First-principles data

Task: estimate the DFT (r2SCAN) result for a Nb-on-Ge substitution in zincblende Ge0.5Si0.5 (ordered approximant, charge state q = +1, with Nb off-centering).
Answer: Nb off-site displacement Δr 0.86 angstrom